{"compound": "amorphous SiO2 with one OH group per six Si atoms (Si36O75H6 model)", "system": "one He atom, at one cell's lowest site, centred 3.2 Å from the nearest atom of the undisturbed glass, closest contacts He to O 3.20 Å and He to O 3.35 Å, at rest", "method": "r2SCAN+rVV10", "remark": "the glass is a bond-switching model", "highest harmonic frequency of the guest (host atoms fixed) [cm-1]": 70}